Task: estimate the WC result for the (010) PdY2Ge surface (Amm2) (7.7 Å thick layer).
Answer: density of electronic states g(E) within roughly 0.2 eV on either side of the Fermi level 0.789 states/eV per atom

Task: estimate the v2-sregTM result for a (001)-cut slab of Ni3Pt4Ta2 (thickness ≈ 8 Å, indices referred to the ordered cell, Ru substituted for the outermost Ni).
Answer: density of electronic states g(E) within roughly 0.2 eV on either side of the Fermi level 1.171 states/eV per atom

Q: What does DFT (LDA) give for a sheet of SnGeTe3 (P-31m) (1 layer) (remark: doubtful)?
A: The density of electronic states g(E) within roughly 0.2 eV on either side of the Fermi level is 0.437 states/eV per atom.

Q: What does DFT-r2SCAN give for the (101) GaZn4Ba5 surface (P4/mmm) (11.7 Å thick layer) (remark: doubtful)?
A: The density of electronic states g(E) within roughly 0.2 eV on either side of the Fermi level is 0.869 states/eV per atom.

Task: estimate the DFT (LDA) result for the (101) surface of La4AgAl (P4/mmm) (10.9 Å film).
Answer: density of electronic states g(E) within roughly 0.2 eV on either side of the Fermi level 1.163 states/eV per atom

Task: estimate the DFT-HSE06 result for a (001)-cut slab of SnRuLa (thickness ≈ 10 Å, indices referred to the ordered cell, Ce substituted for the outermost La).
Answer: density of electronic states g(E) within roughly 0.2 eV on either side of the Fermi level 0.438 states/eV per atom

Q: What does DFT-PBEsol give for the (100) layered perovskite distrontium ruthenate surface (7.7 Å thick layer)?
A: The density of electronic states g(E) within roughly 0.2 eV on either side of the Fermi level is 0.612 states/eV per atom.

Task: estimate the DFT-r2SCAN result for the (110) AuMgCa2 surface (P4/mmm) (5.1 Å thick layer) (remark: doubtful).
Answer: density of electronic states g(E) within roughly 0.2 eV on either side of the Fermi level 0.885 states/eV per atom

Q: What does DFT (LDA) give for a (0001)-cut slab of PdCo3 (thickness ~8 Å, W replacing the outermost Pd atoms)?
A: The density of electronic states g(E) within roughly 0.2 eV on either side of the Fermi level is 1.317 states/eV per atom, the spin polarization ratio near the Fermi energy is -44.74 % and the largest atomic spin magnetic moment is 1.166 μB.

Q: What does DFT-r2SCAN give for a (001)-cut slab of GaPdSc (thickness ~8 Å, Al replacing the outermost Ga atoms)?
A: The density of electronic states g(E) within roughly 0.2 eV on either side of the Fermi level is 0.698 states/eV per atom.

Q: What does MS1 give for the (110) ZnCu2Zr surface (Fm-3m) (4.3 Å thick layer) (remark: doubtful)?
A: The density of electronic states g(E) within roughly 0.2 eV on either side of the Fermi level is 0.589 states/eV per atom.

Task: estimate the r²SCAN+D3(BJ) result for a sheet of Ta4WSe10 (Cm) (1 layer).
Answer: density of electronic states g(E) within roughly 0.2 eV on either side of the Fermi level 0.451 states/eV per atom